[PBEsol] trigonal BaSi2 (space group P-3m1), at 4 GPa: phonon contribution to the basal-plane electrical resistivity at 300 K = 20.17 μΩ·cm, phonon-induced electrical resistivity in the c direction at 300 K = 39.36 μΩ·cm, λ = 0.432, electronic mean free path ℓ at 300 K = 7.877 nm
[r2SCAN] PtAu2Zn (space group P4mm): phonon contribution to the basal-plane electrical resistivity at 300 K = 5.316 μΩ·cm, phonon-induced electrical resistivity in the c direction at 300 K = 5.079 μΩ·cm, λ = 0.247, electronic mean free path ℓ at 300 K = 20.55 nm
[PBEsol] MgB (space group R-3m): phonon contribution to the basal-plane electrical resistivity at 300 K = 5.074 μΩ·cm, phonon-induced electrical resistivity in the c direction at 300 K = 8.620 μΩ·cm, λ = 0.395, electronic mean free path ℓ at 300 K = 27.21 nm
[r2SCAN] YSc2 (space group I4/mmm) (remark: doubtful): phonon contribution to the basal-plane electrical resistivity at 300 K = 85.61 μΩ·cm, phonon-induced electrical resistivity in the c direction at 300 K = 141.1 μΩ·cm, λ = 0.958, electronic mean free path ℓ at 300 K = 1.286 nm
[r2SCAN] SrGa2 (space group P6/mmm), on the lattice of LaGa2: phonon contribution to the basal-plane electrical resistivity at 300 K = 28.66 μΩ·cm, phonon-induced electrical resistivity in the c direction at 300 K = 52.05 μΩ·cm, λ = 0.412, electronic mean free path ℓ at 300 K = 6.423 nm
[r2SCAN] RuHfZr (space group I4mm): phonon contribution to the basal-plane electrical resistivity at 300 K = 21.66 μΩ·cm, phonon-induced electrical resistivity in the c direction at 300 K = 58.50 μΩ·cm, λ = 0.508, electronic mean free path ℓ at 300 K = 4.266 nm
[PBEsol] ZnZr3N4 (space group I4/mmm), on the lattice of MgZr3N4: phonon contribution to the basal-plane electrical resistivity at 300 K = 20.81 μΩ·cm, phonon-induced electrical resistivity in the c direction at 300 K = 52.22 μΩ·cm, λ = 0.671, electronic mean free path ℓ at 300 K = 5.049 nm
[r2SCAN] Cu4RbS3 (space group P4/mmm), cell parameters taken from KCu4S3 (remark: doubtful): phonon contribution to the basal-plane electrical resistivity at 300 K = 49.30 μΩ·cm, phonon-induced electrical resistivity in the c direction at 300 K = 348.2 μΩ·cm, λ = 0.249, electronic mean free path ℓ at 300 K = 4.371 nm
[PBEsol] Mg4TiAg (space group P4/mmm) (remark: doubtful): phonon contribution to the basal-plane electrical resistivity at 300 K = 15.41 μΩ·cm, phonon-induced electrical resistivity in the c direction at 300 K = 52.09 μΩ·cm, λ = 0.321, electronic mean free path ℓ at 300 K = 8.645 nm
[r2SCAN] AlAg (space group P42/mmc): phonon contribution to the basal-plane electrical resistivity at 300 K = 11.35 μΩ·cm, phonon-induced electrical resistivity in the c direction at 300 K = 8.408 μΩ·cm, λ = 0.460, electronic mean free path ℓ at 300 K = 11.26 nm
[r2SCAN] PtRu2Sc3 (space group P4/mmm): phonon contribution to the basal-plane electrical resistivity at 300 K = 6.667 μΩ·cm, phonon-induced electrical resistivity in the c direction at 300 K = 6.370 μΩ·cm, λ = 0.147, electronic mean free path ℓ at 300 K = 23.00 nm
[r2SCAN] AlCuPt2 (space group I4/mmm): phonon contribution to the basal-plane electrical resistivity at 300 K = 5.121 μΩ·cm, phonon-induced electrical resistivity in the c direction at 300 K = 3.046 μΩ·cm, λ = 0.172, electronic mean free path ℓ at 300 K = 29.02 nm
[r2SCAN] NiY2N2 (space group I4/mmm) (remark: doubtful): phonon contribution to the basal-plane electrical resistivity at 300 K = 53.56 μΩ·cm, phonon-induced electrical resistivity in the c direction at 300 K = 16.45 μΩ·cm, λ = 0.074, electronic mean free path ℓ at 300 K = 27.29 nm
[r2SCAN] Sc4PdAg3 (space group P4/mmm): phonon contribution to the basal-plane electrical resistivity at 300 K = 20.02 μΩ·cm, phonon-induced electrical resistivity in the c direction at 300 K = 21.51 μΩ·cm, λ = 0.406, electronic mean free path ℓ at 300 K = 5.069 nm
[r2SCAN] CuV2CS2 (space group P3m1) (remark: doubtful): phonon contribution to the basal-plane electrical resistivity at 300 K = 159.7 μΩ·cm, phonon-induced electrical resistivity in the c direction at 300 K = 551.8 μΩ·cm, λ = 1.480, electronic mean free path ℓ at 300 K = 0.845 nm
[r2SCAN] AuRu2Sc3 (space group P4/mmm) (remark: doubtful): phonon contribution to the basal-plane electrical resistivity at 300 K = 10.42 μΩ·cm